First-principles data

## AlN(0001) with 3/4 ML of F (1 ML = one per top-layer Al atom), surface Al atom (bonded to F and 3 N; 1.7 Å below the adsorbate-free surface's top heavy atom) beside reacted SiMe3Cl (split into C3H9Si (on F) and Cl (on Al)), θ = 1.00 nm⁻²
HSE06 ΔSCF on r2SCAN+rVV10 geometries results
remark: its lab check passed, but had no case like this; the slab has an unscreened polarization field; the slab's own field lowers the top's lines by roughly 0.55 eV against the substrate's; its calibration, in a metal, may not carry over; other products may be lower
core-level Al 2p3/2 binding energy (from the vacuum level of the adsorbate-free surface, calibrated to one measured line): 79.67 eV

## bare, unpassivated amorphous Al2O3, surface Al atom (bonded to 3 O, and to C of the adsorbate; 0.1 Å below the adsorbate-free surface's top heavy atom) beside reacted InMe3 (split into C2H6In (on O) and CH3 (on Al)), θ = 0.90 nm⁻²
r2SCAN ΔSCF on r2SCAN+rVV10 geometries results
remark: its lab check passed, but had no case like this; one small patch, and a learned potential made the glass; its calibration, in a metal, may not carry over; other products may be lower
core-level Al 2p3/2 binding energy (from the vacuum level of the adsorbate-free surface, calibrated to one measured line): 79.08 eV